Rb3KAu2Sb2 [Pm], Sr substituting for Rb (site 1 of 3), 1 in 12 by HSE06 (remark: doubtful) → substitutional energy 0.45 eV